Relaxed structures from a DFT study of W on Si's site near the interface of SiO2 on Si(001) (model 3)

They can include metastable forms and reference structures, such as a clean host or a free molecule. Learned potentials proposed many of the starting structures, and made any amorphous part.

A periodic cell (H6O69Si132W, charge +1, net moment 1 μB), relaxed in r2SCAN:
208
Lattice="10.8886 0 0 0 10.8886 0 0.5359 0.1607 30.0152" pbc="T T T"
O 2.747 8.159 0.208
O 8.401 2.824 0.311
Si 1.275 1.276 0.727
Si 4.368 4.216 0.699
Si 1.57 7.093 0.65
Si 9.122 9.129 0.744
Si 3.848 9.254 0.717
Si 7.333 1.703 0.818
Si 7.453 7.397 0.772
Si 9.539 3.871 0.88
Si 2.781 5.46 1.917
Si 2.822 0.057 2
Si 8.356 5.573 1.997
Si 0.051 8.244 2.006
Si 5.582 8.218 1.964
Si 5.664 2.827 2.057
Si 8.29 10.879 2.091
Si 0.093 2.647 2.206
Si 4.241 1.41 3.341
Si 4.207 6.801 3.303
Si 1.504 4.105 3.384
Si 7.001 4.199 3.405
Si 9.708 6.834 3.432
Si 1.445 9.586 3.374
Si 6.835 9.602 3.42
Si 9.633 1.303 3.519
Si 2.876 2.755 4.728
Si 5.563 5.493 4.736
Si 2.847 8.187 4.674
Si 8.271 8.207 4.723
Si 5.534 0.068 4.786
Si 8.295 2.765 4.772
Si 0.161 5.458 4.772
Si 0.136 10.877 4.831
Si 1.505 1.395 6.111
Si 6.923 1.417 6.127
Si 4.226 4.116 6.101
Si 9.679 4.098 6.123
Si 1.523 6.836 6.097
Si 6.926 6.849 6.103
Si 4.175 9.548 6.089
Si 9.631 9.525 6.136
Si 8.296 5.464 7.447
Si 0.142 2.736 7.483
Si 5.572 2.767 7.478
Si 2.869 5.474 7.468
Si 5.556 8.206 7.458
Si 11.019 8.166 7.458
Si 2.836 10.906 7.466
Si 8.288 10.923 7.475
Si 4.203 1.391 8.803
Si 9.657 1.378 8.85
Si 1.511 4.096 8.824
Si 6.95 4.112 8.833
Si 4.224 6.836 8.843
Si 9.669 6.801 8.812
Si 1.474 9.54 8.821
Si 6.913 9.566 8.825
Si 8.288 8.166 10.136
Si 5.547 0.055 10.171
Si 2.873 2.741 10.188
Si 8.294 2.746 10.209
Si 11.027 5.436 10.17
Si 5.597 5.468 10.192
Si 2.841 8.196 10.191
Si 11.018 10.889 10.196
Si 1.519 1.363 11.534
Si 1.504 6.779 11.529
Si 6.967 6.822 11.547
Si 9.627 9.504 11.509
Si 4.193 9.596 11.537
Si 6.882 1.407 11.559
Si 4.249 4.098 11.553
Si 9.682 4.096 11.562
Si 10.964 8.091 12.84
Si 5.581 8.225 12.824
Si 8.218 10.851 12.822
Si 11.059 2.713 12.879
Si 2.907 5.456 12.904
Si 8.326 5.457 12.933
Si 5.567 2.778 12.998
Si 2.852 10.93 12.961
Si 9.601 1.315 14.089
Si 1.436 9.435 14.138
Si 1.567 4.056 14.241
Si 4.282 6.894 14.213
Si 9.674 6.79 14.339
Si 6.893 9.524 14.26
Si 4.207 1.412 14.39
Si 6.976 4.157 14.356
Si 10.89 10.746 15.4
Si 2.822 8.178 15.532
Si 8.381 2.676 15.555
Si 11.107 5.387 15.605
Si 8.275 8.193 15.64
Si 5.763 5.752 15.652
Si 5.587 10.898 15.677
Si 3.051 2.97 15.769
O 1.081 0.871 16.109
Si 10.124 3.637 16.8
Si 7.267 1.135 16.932
Si 4.219 4.625 16.875
Si 1.799 6.561 16.896
Si 4.016 9.632 16.901
Si 9.41 9.75 16.918
Si 0.834 1.995 17.25
Si 6.925 7.117 17.235
O 2.347 2.598 17.263
O 3.019 5.607 17.436
O 8.352 10.898 17.447
H 3.116 10.561 17.641
O 6.723 1.954 18.236
O 5.004 3.991 18.153
H 9.746 4.006 18.176
O 1.084 7.21 18.207
O 9.988 8.983 18.252
Si 5.409 8.526 18.371
O 11.204 1.197 18.562
Si 6.301 3.376 18.879
O 7.559 4.409 18.857
O 9.565 6.407 18.919
Si 10.615 7.652 18.948
Si 7.991 5.974 19.078
O 6.036 9.788 19.247
O 4.796 7.492 19.503
Si 10.914 1.194 20.146
O 5.845 3.105 20.393
O 9.322 1.126 20.509
O 11.031 8.069 20.457
O 4.677 0.754 20.734
O 0.648 2.557 20.72
O 7.718 6.238 20.673
Si 5.667 10.368 20.72
O 0.691 10.724 20.75
O 3.25 2.916 20.991
Si 4.583 7.632 21.105
Si 4.714 2.301 21.215
O 3.061 7.205 21.445
Si 10.931 9.383 21.392
O 7.034 10.859 21.416
O 1.598 4.913 21.457
O 4.925 9.165 21.529
Si 8.601 0.198 21.634
Si 1.789 3.289 21.585
O 9.35 9.653 21.658
O 5.539 6.648 21.953
Si 7.011 6.018 22.11
Si 2.391 6.026 22.319
O 6.956 4.47 22.605
O 5.182 2.457 22.765
O 0.792 9.111 22.792
O 8.79 0.895 23.081
O 1.575 2.749 23.092
O 3.559 5.209 23.096
O 7.763 6.831 23.293
O 1.489 6.675 23.487
Si 6.186 3.43 23.584
H 2.046 3.171 23.817
Si 0.704 8.001 23.952
O 10.082 7.552 24.199
O 7.196 2.492 24.435
Si 8.117 1.171 24.505
Si 3.961 5.089 24.643
Si 8.637 7.049 24.617
O 5.355 4.285 24.688
O 7.228 10.756 24.972
O 2.749 4.214 25.292
O 4.111 6.54 25.34
O 1.28 8.61 25.321
O 8.731 5.688 25.502
O 8 8.226 25.544
O 9.296 1.42 25.58
O 5.467 8.828 25.722
Si 6.973 9.412 25.824
H 2.766 10.61 25.815
O 0.685 2.77 26.132
Si 4.54 7.667 26.413
Si 2.108 9.446 26.421
Si 1.948 3.665 26.575
Si 10.132 2.246 26.679
Si 8.912 5.156 27.02
O 3.246 8.427 27.01
O 9.296 3.579 27.088
O 2.97 2.724 27.407
O 7.156 9.883 27.427
O 5.137 4.287 27.461
O 1.547 4.934 27.48
O 5.385 6.933 27.592
O 1.118 9.969 27.594
O 5.217 1.606 27.818
O 7.521 5.359 27.806
O 10.072 6.042 27.757
O 10.39 1.206 27.902
Si 4.392 2.999 28.088
Si 5.965 5.525 28.142
W 6.207 0.186 28.453
Si 0.53 5.592 28.546
Si 11.028 10.769 28.601
O 9.888 9.754 29.172
O 4.917 10.057 29.246
O 7.435 1.199 29.331
O 1.316 6.788 29.294
H 7.704 7.305 29.355
O 10.995 4.471 29.622
H 2.312 2.314 29.691
O 4.283 3.257 29.671
O 5.745 5.427 29.75
O 0.913 0.307 29.953

A periodic cell (H6O69Si132W, charge +1, net moment 1 μB), relaxed in r2SCAN:
208
Lattice="10.8886 0 0 0 10.8886 0 0.5359 0.1607 30.0152" pbc="T T T"
O 2.917 7.932 0.074
O 8.335 2.667 0.233
Si 4.181 8.883 0.423
Si 4.413 4.025 0.593
Si 1.675 6.969 0.602
Si 1.235 1.415 0.728
Si 9.205 9.065 0.728
Si 7.298 1.505 0.752
Si 9.436 3.753 0.823
Si 7.533 7.313 0.764
O 3.688 10.376 0.802
Si 2.815 5.288 1.85
Si 0.161 8.181 1.948
Si 2.782 0.221 1.994
Si 5.702 2.725 2.03
Si 8.371 5.483 1.976
Si 5.665 8.036 1.997
Si 8.315 10.774 2.091
Si 10.875 2.629 2.228
Si 4.219 6.657 3.273
Si 1.512 9.568 3.305
Si 4.244 1.424 3.377
Si 1.48 4.048 3.364
Si 7.01 4.123 3.384
Si 9.754 6.785 3.371
Si 6.836 9.531 3.407
Si 9.609 1.223 3.533
Si 2.881 8.127 4.614
Si 2.861 2.739 4.747
Si 5.576 5.408 4.735
Si 8.299 8.145 4.69
Si 8.293 2.705 4.776
Si 0.175 5.428 4.756
Si 0.171 10.816 4.798
Si 5.537 10.909 4.768
Si 1.508 1.345 6.102
Si 6.918 1.366 6.126
Si 4.223 4.08 6.118
Si 9.69 4.055 6.102
Si 1.541 6.81 6.068
Si 6.945 6.793 6.075
Si 4.188 9.489 6.061
Si 9.652 9.476 6.108
Si 8.308 5.419 7.435
Si 0.145 8.129 7.444
Si 5.576 8.162 7.435
Si 2.848 10.854 7.446
Si 0.149 2.698 7.472
Si 5.571 2.719 7.48
Si 2.877 5.459 7.466
Si 8.306 10.881 7.456
Si 4.202 1.347 8.796
Si 9.662 1.348 8.839
Si 1.516 4.069 8.81
Si 6.953 4.078 8.823
Si 4.235 6.815 8.837
Si 9.678 6.766 8.797
Si 1.48 9.508 8.813
Si 6.925 9.531 8.807
Si 8.298 8.137 10.123
Si 2.878 2.713 10.176
Si 8.3 2.72 10.203
Si 5.606 5.444 10.185
Si 11.035 5.41 10.164
Si 2.851 8.176 10.189
Si 5.556 10.911 10.161
Si 11.026 10.866 10.188
Si 1.522 1.347 11.528
Si 6.881 1.387 11.549
Si 4.251 4.078 11.543
Si 1.507 6.761 11.524
Si 6.971 6.806 11.542
Si 9.628 9.484 11.497
Si 4.198 9.579 11.536
Si 9.684 4.079 11.557
Si 10.964 8.079 12.835
Si 5.588 8.214 12.827
Si 8.218 10.834 12.812
Si 11.066 2.702 12.875
Si 2.914 5.442 12.899
Si 8.331 5.448 12.931
Si 5.571 2.767 12.992
Si 2.859 10.921 12.959
Si 9.598 1.306 14.072
Si 1.434 9.429 14.131
Si 1.569 4.053 14.241
Si 4.285 6.885 14.212
Si 9.669 6.79 14.342
Si 6.893 9.524 14.265
Si 4.209 1.411 14.39
Si 6.974 4.156 14.353
Si 10.89 10.75 15.39
Si 8.385 2.673 15.539
Si 2.817 8.17 15.525
Si 11.108 5.391 15.605
Si 5.771 5.76 15.661
Si 8.273 8.2 15.652
Si 5.589 10.906 15.687
Si 3.058 2.976 15.77
O 1.074 0.898 16.076
Si 10.114 3.647 16.793
Si 7.273 1.156 16.94
Si 4.225 4.634 16.881
Si 1.796 6.565 16.907
Si 3.997 9.637 16.886
Si 9.414 9.766 16.92
Si 0.829 2.007 17.233
O 2.345 2.602 17.259
Si 6.914 7.145 17.26
O 3.02 5.612 17.441
O 8.353 10.912 17.451
H 3.085 10.57 17.606
O 6.766 2.009 18.239
O 5.022 4.015 18.159
H 9.707 4.019 18.16
O 1.082 7.216 18.218
O 10 9.005 18.252
Si 5.371 8.55 18.383
O 11.197 1.192 18.532
Si 6.322 3.419 18.897
O 7.561 4.475 18.928
O 9.563 6.446 18.961
Si 10.623 7.683 18.966
Si 7.983 6.045 19.133
O 5.973 9.839 19.236
O 4.761 7.531 19.531
Si 10.915 1.235 20.118
O 5.858 3.135 20.404
O 9.324 1.18 20.48
O 11.042 8.125 20.467
O 0.666 2.608 20.648
O 7.703 6.375 20.718
Si 5.637 10.419 20.717
O 0.695 10.78 20.749
O 4.655 0.81 20.766
O 3.258 2.988 21.01
Si 4.543 7.689 21.133
Si 4.716 2.361 21.233
O 1.575 4.98 21.375
Si 10.927 9.445 21.394
O 7.026 10.902 21.365
Si 1.773 3.361 21.54
O 3.015 7.292 21.481
O 4.904 9.222 21.539
Si 8.586 0.26 21.601
O 9.344 9.719 21.643
O 5.494 6.705 21.989
Si 6.999 6.153 22.164
Si 2.301 6.093 22.296
O 6.991 4.592 22.621
O 5.207 2.548 22.774
O 0.77 9.188 22.806
O 8.735 0.987 23.035
O 1.504 2.847 23.049
O 3.447 5.275 23.101
O 1.302 6.697 23.411
O 7.691 7.008 23.364
Si 6.205 3.541 23.578
H 1.986 3.25 23.777
Si 0.646 8.067 23.954
O 10.001 7.774 24.293
O 7.218 2.616 24.441
Si 8.09 1.257 24.473
O 5.343 4.411 24.643
Si 3.917 5.155 24.626
Si 8.553 7.255 24.706
O 7.168 10.867 24.936
O 2.764 4.226 25.306
O 4.037 6.613 25.313
O 1.36 8.592 25.293
O 9.309 1.44 25.515
O 8.675 5.853 25.527
O 7.921 8.412 25.681
O 5.408 8.897 25.782
H 2.833 10.587 25.827
Si 6.874 9.627 25.949
O 0.746 2.695 26.112
Si 4.52 7.678 26.427
Si 2.132 9.441 26.42
Si 10.15 2.251 26.617
Si 2.016 3.572 26.572
O 9.343 3.621 26.957
Si 8.939 5.195 26.98
O 3.234 8.419 27.081
O 3.086 2.598 27.311
O 5.232 4.191 27.36
O 5.418 1.492 27.508
O 5.39 6.846 27.524
O 1.103 9.998 27.539
O 1.605 4.772 27.561
O 10.149 6.021 27.705
O 7.572 5.331 27.829
O 10.343 1.218 27.86
Si 4.548 2.841 27.924
Si 5.992 5.449 28.079
W 6.236 10.874 28.203
Si 0.545 5.487 28.543
Si 11.049 10.818 28.563
O 5.57 9.386 29.009
O 9.954 9.784 29.187
O 1.341 6.666 29.302
O 7.381 0.831 29.368
H 7.717 7.241 29.359
O 4.513 2.994 29.53
O 10.897 4.381 29.582
O 5.709 5.325 29.678
O 1.014 0.432 29.837
H 2.309 2.576 29.812

A periodic cell (H6O69Si132W, charge +1, net moment 1 μB), relaxed in r2SCAN:
208
Lattice="10.8886 0 0 0 10.8886 0 0.5359 0.1607 30.0152" pbc="T T T"
O 2.69 8.279 0.007
O 8.286 2.698 0.27
Si 3.624 9.591 0.271
Si 1.613 7.128 0.549
Si 4.425 4.167 0.611
O 5.205 9.125 0.605
Si 1.281 1.354 0.715
Si 9.451 3.756 0.812
Si 7.633 7.317 0.765
Si 9.203 9.125 0.751
Si 7.232 1.667 1.009
Si 2.842 5.482 1.803
Si 5.838 8.209 1.929
Si 2.805 0.114 1.978
Si 8.426 5.498 2.004
Si 0.127 8.239 1.988
Si 8.364 10.867 2.133
Si 0.062 2.659 2.182
Si 5.671 2.924 2.166
Si 4.26 6.872 3.177
Si 4.258 1.429 3.338
Si 1.526 4.142 3.301
Si 9.771 6.819 3.408
Si 1.48 9.606 3.358
Si 9.668 1.319 3.547
Si 7.028 4.263 3.472
Si 6.929 9.601 3.466
Si 2.9 8.208 4.626
Si 2.873 2.782 4.691
Si 5.579 5.59 4.719
Si 8.341 8.186 4.737
Si 5.566 0.078 4.772
Si 8.317 2.781 4.791
Si 0.216 5.463 4.756
Si 0.179 10.893 4.836
Si 1.533 1.423 6.108
Si 6.941 1.429 6.128
Si 9.718 4.115 6.118
Si 4.24 4.157 6.055
Si 1.572 6.857 6.067
Si 6.955 6.88 6.119
Si 9.677 9.535 6.138
Si 4.208 9.56 6.074
Si 8.321 5.473 7.444
Si 0.175 8.175 7.449
Si 8.311 0.042 7.468
Si 0.163 2.75 7.486
Si 5.582 2.798 7.451
Si 2.894 5.492 7.455
Si 5.582 8.235 7.464
Si 2.866 10.923 7.451
Si 4.223 1.416 8.789
Si 9.673 1.391 8.846
Si 1.532 4.117 8.817
Si 6.966 4.123 8.823
Si 9.694 6.818 8.801
Si 4.245 6.851 8.837
Si 1.503 9.557 8.814
Si 6.934 9.589 8.831
Si 8.306 8.178 10.129
Si 5.56 0.079 10.166
Si 2.886 2.755 10.18
Si 8.302 2.754 10.206
Si 11.041 5.449 10.166
Si 5.613 5.479 10.187
Si 2.859 8.209 10.189
Si 11.034 10.899 10.189
Si 1.53 1.377 11.528
Si 4.259 4.11 11.549
Si 1.513 6.793 11.527
Si 6.979 6.835 11.542
Si 9.638 9.517 11.504
Si 4.206 9.614 11.533
Si 6.888 1.421 11.563
Si 9.691 4.109 11.556
Si 10.965 8.101 12.839
Si 5.589 8.237 12.821
Si 8.221 10.857 12.82
Si 11.063 2.721 12.874
Si 2.912 5.463 12.902
Si 8.33 5.466 12.93
Si 5.566 2.788 13.002
Si 2.857 10.941 12.959
Si 9.6 1.325 14.084
Si 1.435 9.448 14.134
Si 1.569 4.062 14.241
Si 4.284 6.905 14.208
Si 9.669 6.803 14.34
Si 6.894 9.533 14.263
Si 4.203 1.421 14.398
Si 6.975 4.168 14.352
Si 10.881 10.752 15.397
Si 8.374 2.682 15.55
Si 2.813 8.183 15.525
Si 11.102 5.394 15.597
Si 5.756 5.756 15.651
Si 8.262 8.196 15.651
Si 5.581 10.902 15.682
Si 3.033 2.969 15.787
O 1.064 0.885 16.105
Si 10.108 3.653 16.795
Si 7.259 1.145 16.935
Si 4.208 4.63 16.876
Si 1.787 6.568 16.893
Si 4.003 9.631 16.898
Si 9.4 9.756 16.922
Si 6.906 7.117 17.248
Si 0.801 1.999 17.254
O 2.318 2.6 17.278
O 3.012 5.619 17.433
O 8.342 10.906 17.449
H 3.1 10.564 17.629
O 6.721 1.972 18.236
O 5.001 4.009 18.154
H 9.717 4.033 18.164
O 1.062 7.209 18.202
O 9.977 8.989 18.256
Si 5.369 8.511 18.383
O 11.125 1.182 18.538
Si 6.288 3.386 18.892
O 7.544 4.421 18.902
O 9.543 6.419 18.943
Si 10.601 7.657 18.954
Si 7.969 5.991 19.109
O 5.984 9.781 19.253
O 4.751 7.481 19.517
Si 10.862 1.192 20.131
O 5.808 3.099 20.394
O 9.283 1.13 20.55
O 11.028 8.075 20.459
O 0.616 2.565 20.653
O 7.682 6.281 20.697
Si 5.621 10.354 20.729
O 0.66 10.733 20.733
O 4.642 0.748 20.754
O 3.211 2.908 21.009
Si 4.532 7.617 21.121
Si 4.679 2.3 21.223
O 1.537 4.915 21.38
Si 10.913 9.392 21.388
O 6.997 10.827 21.411
Si 1.732 3.295 21.549
O 3.007 7.205 21.465
O 4.88 9.15 21.538
Si 8.558 0.177 21.654
O 9.329 9.644 21.651
O 5.479 6.621 21.969
Si 6.977 6.048 22.138
Si 2.288 6.017 22.291
O 6.964 4.494 22.625
O 5.166 2.473 22.765
O 0.778 9.136 22.789
O 1.453 2.768 23.049
O 8.692 0.831 23.124
O 3.421 5.166 23.083
O 7.701 6.905 23.312
O 1.32 6.647 23.418
Si 6.17 3.447 23.584
H 1.937 3.136 23.795
Si 0.649 8.017 23.94
O 10 7.709 24.248
Si 8.03 1.142 24.548
O 7.153 2.497 24.454
O 5.309 4.33 24.644
Si 3.853 5.014 24.616
Si 8.57 7.137 24.645
O 7.11 10.76 25.06
O 2.722 4.048 25.273
O 1.33 8.558 25.291
O 3.851 6.446 25.354
O 5.355 8.626 25.411
O 8.72 5.736 25.457
O 9.253 1.38 25.578
O 7.902 8.265 25.623
H 2.772 10.604 25.734
Si 6.745 9.368 25.791
O 0.723 2.621 26.182
Si 4.463 7.583 26.308
Si 2.128 9.45 26.369
Si 2.003 3.505 26.609
Si 10.111 2.202 26.66
O 9.32 3.58 26.993
Si 8.945 5.16 26.951
O 3.285 8.464 26.997
O 3.089 2.589 27.391
O 5.247 4.158 27.391
O 5.372 6.833 27.436
O 6.465 9.744 27.402
O 1.607 4.765 27.537
O 1.124 10 27.522
O 10.155 6.009 27.649
O 5.403 1.459 27.743
O 7.573 5.37 27.773
O 10.306 1.184 27.915
Si 4.554 2.832 28.019
Si 5.993 5.459 28.04
Si 0.546 5.499 28.509
Si 11.058 10.787 28.564
W 5.907 10.838 28.761
O 9.966 9.753 29.186
O 1.318 6.703 29.267
H 7.771 7.263 29.369
O 4.473 3.115 29.614
O 10.875 4.404 29.553
O 5.751 5.403 29.651
O 1.026 0.374 29.849
H 2.365 2.472 29.768
O 6.781 1.005 29.949

A periodic cell (H6O69Si132W, charge +1, net moment 1 μB), relaxed in r2SCAN:
208
Lattice="10.8886 0 0 0 10.8886 0 0.5359 0.1607 30.0152" pbc="T T T"
O 2.779 8.145 0.204
O 8.341 2.747 0.321
Si 4.412 4.187 0.607
Si 1.596 7.067 0.636
Si 1.312 1.302 0.722
Si 7.454 7.393 0.794
Si 9.132 9.128 0.762
Si 3.897 9.2 0.781
Si 9.482 3.813 0.874
Si 7.263 1.704 0.983
Si 2.793 5.398 1.868
Si 2.835 0.042 1.994
Si 8.349 5.55 2.001
Si 0.072 8.226 1.997
Si 5.59 8.158 2.04
Si 5.644 2.896 2.141
Si 8.285 10.851 2.141
Si 0.069 2.617 2.202
Si 4.202 6.729 3.318
Si 4.229 1.411 3.356
Si 1.496 4.08 3.363
Si 9.716 6.818 3.423
Si 1.458 9.572 3.373
Si 9.634 1.282 3.545
Si 7.004 4.231 3.466
Si 6.838 9.57 3.465
Si 2.859 2.743 4.737
Si 2.85 8.157 4.669
Si 8.283 8.18 4.742
Si 5.532 0.064 4.798
Si 8.298 2.755 4.79
Si 0.169 5.444 4.764
Si 5.558 5.488 4.794
Si 0.147 10.856 4.842
Si 1.502 1.382 6.124
Si 6.923 1.407 6.142
Si 4.216 4.092 6.122
Si 9.687 4.09 6.129
Si 1.524 6.82 6.1
Si 6.929 6.848 6.135
Si 4.174 9.531 6.088
Si 9.639 9.508 6.147
Si 0.143 2.727 7.494
Si 5.57 2.751 7.494
Si 2.868 5.464 7.479
Si 8.301 5.452 7.459
Si 0.136 8.151 7.468
Si 5.559 8.209 7.474
Si 2.838 10.89 7.469
Si 8.293 10.911 7.481
Si 4.202 1.375 8.812
Si 1.511 4.087 8.834
Si 6.951 4.102 8.841
Si 4.225 6.829 8.849
Si 9.671 6.791 8.822
Si 1.477 9.529 8.828
Si 6.916 9.564 8.839
Si 9.658 1.37 8.857
Si 8.291 8.16 10.142
Si 2.876 2.732 10.194
Si 8.296 2.739 10.215
Si 11.029 5.428 10.179
Si 5.601 5.463 10.197
Si 2.845 8.19 10.197
Si 5.55 10.939 10.182
Si 11.021 10.882 10.201
Si 1.52 1.358 11.54
Si 1.506 6.774 11.531
Si 9.629 9.499 11.513
Si 4.195 9.591 11.543
Si 6.883 1.405 11.563
Si 4.252 4.093 11.557
Si 9.683 4.091 11.568
Si 6.968 6.817 11.553
Si 10.966 8.085 12.841
Si 5.584 8.223 12.83
Si 8.217 10.848 12.822
Si 11.061 2.71 12.883
Si 2.91 5.455 12.905
Si 8.329 5.455 12.939
Si 5.574 2.778 13.001
Si 2.856 10.926 12.965
Si 9.597 1.314 14.087
Si 1.438 9.429 14.136
Si 1.569 4.059 14.242
Si 4.281 6.894 14.215
Si 9.677 6.789 14.343
Si 6.895 9.526 14.263
Si 4.215 1.412 14.388
Si 6.979 4.158 14.361
Si 10.897 10.751 15.388
Si 2.82 8.177 15.536
Si 8.386 2.678 15.558
Si 11.111 5.39 15.611
Si 8.285 8.203 15.638
Si 5.769 5.761 15.651
Si 5.59 10.9 15.681
Si 3.066 2.979 15.755
O 1.099 0.894 16.054
Si 10.133 3.635 16.802
Si 7.271 1.138 16.934
Si 4.224 4.634 16.87
Si 1.8 6.564 16.908
Si 4.013 9.633 16.899
Si 9.423 9.761 16.916
Si 0.855 1.996 17.218
O 2.366 2.599 17.248
Si 6.929 7.13 17.229
O 3.023 5.61 17.441
O 8.359 10.903 17.445
H 3.112 10.561 17.638
O 5.011 3.993 18.142
O 6.731 1.959 18.239
H 9.762 3.995 18.184
O 1.088 7.21 18.224
O 9.997 8.991 18.248
Si 5.408 8.533 18.369
O 0.355 1.16 18.512
O 7.567 4.42 18.847
Si 6.31 3.386 18.872
O 9.565 6.42 18.929
Si 10.617 7.664 18.956
Si 7.988 5.988 19.068
O 6.033 9.806 19.23
O 4.806 7.506 19.515
Si 10.928 1.204 20.088
O 9.328 1.137 20.403
O 5.849 3.126 20.386
O 11.018 8.097 20.465
O 0.648 2.586 20.636
O 4.668 0.778 20.707
O 7.683 6.263 20.653
Si 5.667 10.399 20.697
O 0.699 10.754 20.74
O 3.243 2.94 20.96
Si 4.583 7.666 21.114
Si 4.704 2.324 21.192
O 1.596 4.947 21.38
O 3.058 7.246 21.448
Si 10.926 9.422 21.388
O 7.038 10.908 21.371
Si 1.772 3.322 21.522
O 4.932 9.202 21.521
Si 8.606 0.262 21.566
O 9.349 9.714 21.655
O 5.532 6.693 21.984
Si 7.005 6.054 22.105
Si 2.359 6.052 22.279
O 6.935 4.509 22.6
O 5.16 2.482 22.745
O 0.784 9.153 22.79
O 8.81 1.051 22.964
O 1.519 2.794 23.028
O 3.503 5.226 23.083
O 7.804 6.865 23.257
O 1.408 6.679 23.419
Si 6.158 3.462 23.563
H 1.98 3.207 23.765
Si 0.702 8.029 23.937
O 10.078 7.644 24.26
Si 8.106 1.212 24.393
O 7.176 2.529 24.409
Si 3.898 5.084 24.63
Si 8.626 7.109 24.612
O 5.309 4.307 24.661
O 7.215 10.747 24.683
O 2.698 4.181 25.265
O 1.372 8.595 25.281
O 3.991 6.521 25.362
O 5.402 8.776 25.42
O 9.265 1.406 25.509
O 8.713 5.743 25.489
O 7.939 8.284 25.507
Si 6.86 9.462 25.587
H 2.724 10.689 25.784
O 0.707 2.676 26.15
Si 4.537 7.703 26.311
Si 2.124 9.491 26.386
Si 10.103 2.216 26.624
Si 1.971 3.584 26.574
O 9.297 3.579 27.002
Si 8.921 5.163 26.985
O 3.323 8.542 26.984
O 6.846 10.1 27.117
O 3.079 2.67 27.34
O 5.092 4.434 27.361
O 5.526 1.784 27.503
O 1.567 4.813 27.531
O 5.469 7.034 27.474
O 1.087 9.968 27.541
O 10.113 6.011 27.716
O 7.537 5.36 27.797
O 10.292 1.171 27.856
Si 4.529 3.034 27.927
Si 5.975 5.613 28.073
W 6.117 0.271 28.412
Si 0.537 5.53 28.546
Si 11.021 10.784 28.562
O 9.913 9.775 29.201
O 1.34 6.723 29.29
H 7.688 7.324 29.376
O 5.225 9.935 29.42
O 4.519 3.16 29.538
O 10.923 4.433 29.614
O 7.009 1.164 29.695
O 5.705 5.485 29.678
O 0.985 0.399 29.834
H 2.444 2.421 29.802
